Computed values

Q: What does DFT (r2SCAN) give for an Au substitutional on Zn (Au_Zn) (site 4 of 4) in ordered Cd0.5Zn0.5Se0.875Te0.125 in Pm (1 in 8)?
A: The unit-cell edge length a is 7.290 angstrom, the b-axis length is 4.231 angstrom, the lattice constant c is 14.03 angstrom, the average nearest-neighbor distance at the 4-coordinate dopant site is 2.602 angstrom and the ΔV/V (per-atom volumes) is 0.584 %.

Q: What does DFT-PBEsol give for BaSbGaS4 in P21/m?
A: The unit-cell edge length a is 6.754 angstrom, the b-axis length is 6.667 angstrom and the lattice constant c is 8.382 angstrom.

Q: What does DFT (r2SCAN) give for a Pb substitutional on Ni (Pb_Ni) in CaF2-type nickel disilicide (1 in 16)?
A: The unit-cell edge length a is 5.475 angstrom, the average nearest-neighbor distance at the 8-coordinate dopant site is 2.706 angstrom and the ΔV/V (per-atom volumes) is 5.402 %.

Task: estimate the DFT (r2SCAN) result for a Ga substitutional on As (Ga_As) (8-fold site) in tantalum diarsenide in C2/m (1 in 32).
Answer: unit-cell edge length a 9.371 angstrom, b-axis length 3.412 angstrom, lattice constant c 7.814 angstrom, average nearest-neighbor distance at the 8-coordinate dopant site 2.912 angstrom and ΔV/V (per-atom volumes) -0.053 %

Task: estimate the hybrid DFT (HSE06) result for a Ga substitutional on Sc (Ga_Sc) in InScF4 in P-1 (1 in 6).
Answer: unit-cell edge length a 5.281 angstrom, b-axis length 5.760 angstrom, lattice constant c 7.309 angstrom, average nearest-neighbor distance at the 6-coordinate dopant site 1.913 angstrom and ΔV/V (per-atom volumes) -2.185 %

Q: What does DFT (r2SCAN) give for a Ge substitutional on Ga (Ge_Ga) in GaCu2Hf2 in P4/mbm (1 in 6)?
A: The unit-cell edge length a is 6.506 angstrom, the lattice constant c is 3.870 angstrom, the average nearest-neighbor distance at the 4-coordinate dopant site is 2.563 angstrom and the ΔV/V (per-atom volumes) is -0.081 %.

Task: estimate the DFT (r2SCAN) result for a Zr substitutional on Hf (Zr_Hf) in Al3Ti2Hf2 in Cmmm (1 in 8).
Answer: unit-cell edge length a 5.254 angstrom, b-axis length 9.094 angstrom, lattice constant c 5.162 angstrom, average nearest-neighbor distance at the 15-coordinate dopant site 3.115 angstrom and ΔV/V (per-atom volumes) 0.284 %

Task: estimate the DFT (r2SCAN) result for Sb substituting for As (next to 4 Ga) in Ga4AlP3As2 in Cm (1 in 6).
Answer: unit-cell edge length a 13.07 angstrom, b-axis length 3.940 angstrom, lattice constant c 9.645 angstrom, average nearest-neighbor distance at the 4-coordinate dopant site 2.580 angstrom and ΔV/V (per-atom volumes) 1.636 %

Q: What does DFT (r2SCAN) give for a Co substitutional on Pd (Co_Pd) (next to 8 Pd and 4 Ti) in Pd6TiSc in P4/mmm (1 in 24)?
A: The unit-cell edge length a is 3.936 angstrom, the lattice constant c is 7.803 angstrom, the average nearest-neighbor distance at the 12-coordinate dopant site is 2.717 angstrom and the ΔV/V (per-atom volumes) is -0.602 %.

Task: estimate the rVV10 result for SnPt3S5Te3 in P1.
Answer: unit-cell edge length a 3.841 angstrom, b-axis length 6.581 angstrom and lattice constant c 11.56 angstrom

Task: estimate the DFT (r2SCAN) result for AuYSi in Cmc21.
Answer: unit-cell edge length a 4.253 angstrom, b-axis length 7.348 angstrom, lattice constant c 7.945 angstrom, volumetric mass density 8.399 g/cm³, mean nearest-neighbour distance 2.679 angstrom and mean interatomic distance between silicon and its 3 nearest neighbouring atoms 2.453 angstrom

Task: estimate the hybrid DFT (HSE06) result for Ac2S2Te in P-3m1.
Answer: unit-cell edge length a 4.890 angstrom, lattice constant c 8.026 angstrom, volumetric mass density 6.453 g/cm³, mean nearest-neighbour distance 3.051 angstrom and shortest interatomic distance d_min 2.930 angstrom

Task: estimate the DFT (r2SCAN) result for HfZrTi4N6 in P3m1.
Answer: unit-cell edge length a 3.079 angstrom and lattice constant c 15.04 angstrom

Q: What does DFT (r2SCAN) give for a Ga substitutional on Zn (Ga_Zn) (site 3 of 3) in Zn3HgMg2S6 in Cm (1 in 9)?
A: The unit-cell edge length a is 14.65 angstrom, the b-axis length is 3.948 angstrom, the lattice constant c is 9.407 angstrom, the average nearest-neighbor distance at the 4-coordinate dopant site is 2.401 angstrom and the ΔV/V (per-atom volumes) is 1.211 %.

Task: estimate the hybrid DFT (HSE06) result for a Se substitutional on Ga (Se_Ga) in zinc-blende gallium nitride (1 in 16).
Answer: unit-cell edge length a 4.532 angstrom, average nearest-neighbor distance at the 4-coordinate dopant site 2.192 angstrom and ΔV/V (per-atom volumes) 2.292 %

Task: estimate the DFT (r2SCAN) result for a Pb substitutional on Si (Pb_Si) (site 5 of 8) in ordered Si0.5Ge0.1875Sn0.3125 in P1 (1 in 16).
Answer: unit-cell edge length a 4.163 angstrom, b-axis length 9.294 angstrom, lattice constant c 10.97 angstrom, average nearest-neighbor distance at the 4-coordinate dopant site 2.634 angstrom and ΔV/V (per-atom volumes) 2.458 %

Q: What does DFT (r2SCAN) give for InZnMg3 in C2/m?
A: The unit-cell edge length a is 10.04 angstrom, the b-axis length is 4.428 angstrom and the lattice constant c is 9.328 angstrom.

Q: What does DFT (r2SCAN) give for an O substitutional on S (O_S) (next to 1 Mn and 2 Nb) in a sheet of Mn2NbS6 (1 in 18)?
A: The unit-cell edge length a is 3.352 angstrom, the b-axis length is 17.18 angstrom, the thickness t measured between outermost atomic centres is 3.182 angstrom, the average nearest-neighbor distance at the 3-coordinate dopant site is 2.019 angstrom and the areal strain based on area per atom is -1.085 %.

Task: estimate the DFT (r2SCAN) result for Ag4Ga3 in Cm.
Answer: unit-cell edge length a 5.116 angstrom, b-axis length 2.975 angstrom, lattice constant c 15.80 angstrom, volumetric mass density 8.898 g/cm³, mean nearest-neighbour distance 2.796 angstrom and mean interatomic distance between gallium and its 12 nearest neighbouring atoms 2.878 angstrom

Task: estimate the DFT (r2SCAN) result for an Ag substitutional on Mn (Ag_Mn) (site 1 of 2) in TaFeMn2O6 in R3 (1 in 8).
Answer: unit-cell edge length a 5.229 angstrom, lattice constant c 14.04 angstrom, average nearest-neighbor distance at the 6-coordinate dopant site 2.419 angstrom and ΔV/V (per-atom volumes) 0.471 %

Task: estimate the DFT (r2SCAN) result for a Sb substitutional on In (Sb_In) in CuAu-ordered copper indium sulfide in P-4m2 (25% Sb).
Answer: unit-cell edge length a 3.970 angstrom, lattice constant c 5.530 angstrom, average nearest-neighbor distance at the 4-coordinate dopant site 2.635 angstrom and ΔV/V (per-atom volumes) 2.692 %

Task: estimate the DFT (r2SCAN) result for Cu14ZnIn in P4/mmm.
Answer: unit-cell edge length a 5.183 angstrom and lattice constant c 7.251 angstrom

Q: What does DFT (r2SCAN) give for a Ge substitutional on Ga (Ge_Ga) in L21 GaFe2V (1 in 8)?
A: The unit-cell edge length a is 5.661 angstrom, the average nearest-neighbor distance at the 8-coordinate dopant site is 2.439 angstrom and the ΔV/V (per-atom volumes) is -0.085 %.

As measured, TlO3Cl (R3m) has a = 6.092, c = 8.093 Å (R3m) and a density of 5.5 g/cm³ (trigonal).
Q: What does DFT (r2SCAN) give for TlO3Cl in R3m?
A: The unit-cell edge length a is 6.036 angstrom, the lattice constant c is 8.030 angstrom, the volumetric mass density is 5.659 g/cm³, the mean nearest-neighbour distance is 1.793 angstrom and the shortest interatomic distance d_min is 1.496 angstrom.

Q: What does DFT (r2SCAN) give for In substituting for Ti in a sheet of TiPtSe4 (1 in 6)?
A: The unit-cell edge length a is 3.632 angstrom, the b-axis length is 6.127 angstrom, the thickness t measured between outermost atomic centres is 3.297 angstrom, the average nearest-neighbor distance at the 6-coordinate dopant site is 2.718 angstrom and the areal strain based on area per atom is 1.961 %.

Task: estimate the hybrid DFT (HSE06) result for a Ge substitutional on Al (Ge_Al) in alumina in Pbcn (1 in 16).
Answer: unit-cell edge length a 7.032 angstrom, b-axis length 4.813 angstrom, lattice constant c 4.970 angstrom, average nearest-neighbor distance at the 6-coordinate dopant site 2.054 angstrom and ΔV/V (per-atom volumes) 1.654 %

Task: estimate the DFT (r2SCAN) result for Rh substituting for Al in RuAl2 in I4/mmm (1 in 18).
Answer: unit-cell edge length a 3.069 angstrom, lattice constant c 8.798 angstrom, average nearest-neighbor distance at the 14-coordinate dopant site 2.818 angstrom and ΔV/V (per-atom volumes) 0.672 %

Task: estimate the DFT (r2SCAN) result for a La substitutional on Zr (La_Zr) in Zr2Al4C5 in R-3m (1 in 8).
Answer: unit-cell edge length a 3.374 angstrom, lattice constant c 41.33 angstrom, average nearest-neighbor distance at the 6-coordinate dopant site 2.514 angstrom and ΔV/V (per-atom volumes) 2.673 %

Task: estimate the DFT (r2SCAN) result for Cl substituting for S in CsYbS2 in P63/mmc (1 in 16).
Answer: unit-cell edge length a 4.070 angstrom, lattice constant c 15.98 angstrom, average nearest-neighbor distance at the 3-coordinate dopant site 2.883 angstrom and ΔV/V (per-atom volumes) 0.572 %

Task: estimate the DFT-PBEsol result for a (010) film of Ag3Pt (about 8 Å thick ({110} on the underlying cubic axes)).
Answer: unit-cell edge length a 4.918 angstrom, b-axis length 9.407 angstrom, mean nearest-neighbour distance 2.741 angstrom and thickness t measured between outermost atomic centres 7.064 angstrom

Q: What does hybrid DFT (HSE06) give for an As substitutional on N (As_N) (site 1 of 3) in TaLaMg2N4 in Pmn21 (1 in 16)?
A: The unit-cell edge length a is 7.309 angstrom, the b-axis length is 6.181 angstrom, the lattice constant c is 5.563 angstrom, the average nearest-neighbor distance at the 3-coordinate dopant site is 2.516 angstrom and the ΔV/V (per-atom volumes) is 5.055 %.

Task: estimate the DFT (r2SCAN) result for InMn4Hf in F-43m.
Answer: unit-cell edge length a 7.415 angstrom